Computed values

clean Ru(0001) surface, reaction Hf(OtBu)4 → C16H35HfO4* + H* (by C-H scission; Hf(OtBu)4 = tetrakis(tert-butoxo)hafnium) at a full inhibitor layer of acetic acid (bound by AcOH → C2H3O2* + ½ H2; 7.6 per nm²), less one molecule per cell,, 1.57 nm² cell | r²SCAN+rVV10 (remark: not checked against measurements) | ETS − E(separated reactants): 1.15 eV | activation barrier relative to the adsorbed state: 1.91 eV | inhibitor-induced shift in transition-state energy (inhibited minus uninhibited surface, each at its best site): 3.46 eV | ΔE, separated reactants → adsorbed products: 0.63 eV